Calculated properties

Within r²SCAN, an O atom (neighbours Ga at 1.91 Å (which has 4 O), Zn at 2.05 Å (4 O), Zn at 2.09 Å (4 O), In at 2.22 Å (4 O); 3.13 Å from the defect) at an O vacancy (charge +1; the missing O was bonded to 2 In and 1 Ga; nearest metals Ga at 1.7 Å, In at 2.1 Å, In at 2.4 Å, Ga at 3.4 Å and Zn at 3.5 Å) in amorphous In-Ga-Zn oxide (In:Ga:Zn = 3:1:2) (remark: not checked against measurements; a learned potential made the glass; this form is never the stable one in HSE06) is found to have an isotropic ¹⁷O hyperfine coupling of -48.9 MHz, a principal ¹⁷O hyperfine value (smallest in size) of -40.6 MHz, a principal ¹⁷O hyperfine value (middle in size) of -40.8 MHz and a principal ¹⁷O hyperfine value (largest in size) of -65.2 MHz.
Within LAK on r2SCAN geometries, an O atom (neighbours Zn at 1.94 Å (which has 4 O), Zn at 1.96 Å (5 O), In at 2.30 Å (5 O); 2.32 Å from the defect) at interstitial H (charge 0; as H on metal; nearest metals Zn at 1.8 Å, Zn at 1.9 Å, Ga at 2.5 Å, Zn at 2.8 Å and Ga at 3.2 Å) in amorphous InGaZnO4 (cooled at 3 K/ps) (remark: a learned potential made the glass; the structure isn't a minimum in HSE06; this form is never the stable one in HSE06) is found to have an isotropic ¹⁷O hyperfine coupling of -51.0 MHz, a principal ¹⁷O hyperfine value (smallest in size) of -20.0 MHz, a principal ¹⁷O hyperfine value (middle in size) of -21.0 MHz and a principal ¹⁷O hyperfine value (largest in size) of -113 MHz.
Within HSE06 on r2SCAN geometries, an O atom (neighbours Zn at 1.95 Å (which has 4 O), Zn at 1.95 Å (4 O), Zn at 2.02 Å (4 O), In at 2.26 Å (6 O); 2.46 Å from the defect) at an O vacancy holding two H (charge +1; as two H on metals; the missing O was bonded to 2 In and 1 Ga; nearest metals Ga at 1.7 Å, In at 2.1 Å, Zn at 3.1 Å, In at 3.3 Å and Zn at 3.3 Å) in amorphous In-Ga-Zn-O (In:Ga:Zn = 5:1:6) (remark: a learned potential made the glass; the structure isn't a minimum in HSE06; this form is never the stable one in HSE06) is found to have an isotropic ¹⁷O hyperfine coupling of -42.1 MHz, a principal ¹⁷O hyperfine value (smallest in size) of -23.7 MHz, a principal ¹⁷O hyperfine value (middle in size) of -23.9 MHz and a principal ¹⁷O hyperfine value (largest in size) of -78.6 MHz.
Within r²SCAN, an O atom (neighbours Zn at 1.95 Å (which has 4 O), Zn at 2.02 Å (5 O), Zn at 2.11 Å (3 O), In at 2.36 Å (6 O); 3.53 Å from the defect) at an O vacancy holding one H (charge 0; as H on metal; the missing O was bonded to 1 Ga and 2 Zn; nearest metals Ga at 1.8 Å, Zn at 2.1 Å, Zn at 2.7 Å, Zn at 2.8 Å and Zn at 3.7 Å) in amorphous In-Ga-Zn-O (In:Ga:Zn = 1:1:2) (remark: not checked against measurements; a learned potential made the glass; it may ionize in a larger cell; this form is never the stable one in HSE06) is found to have an isotropic ¹⁷O hyperfine coupling of -100 MHz, a principal ¹⁷O hyperfine value (smallest in size) of -90.0 MHz, a principal ¹⁷O hyperfine value (middle in size) of -90.0 MHz and a principal ¹⁷O hyperfine value (largest in size) of -119 MHz.